Simulation summary

According to r2SCAN, Mn diffusion along the Σ27 (115)[1-10] symmetric tilt grain boundary in fcc Cu (remark: this method missed its lab check; may depend on the cell's width) has a manganese interstitial or interstitialcy migration barrier in the [55-2] direction of 1.17 eV.